Calculated properties

Calculations on gaseous [B(vinyl)3]2 with PBE0-D3(BJ) yield a B-C internuclear separation (center-ligand) of 1.556 Å, an intrinsic atomic orbital charge on the central B of 0.25 e, a Bader charge of the central B atom of 2.02 e and an interatomic distance between the two central atoms of 3.691 Å.
Calculations on gaseous BMeBr2⁻ (doublet, anion of: dibromo(methyl)borane) with ωB97X-D3(BJ) yield a distance between B and C of 1.592 Å, a central atom–ligand distance d(B–Br) of 2.042 Å, a bromine–boron–bromine angle of 111 deg and a Br-B-C bond angle of 113 deg.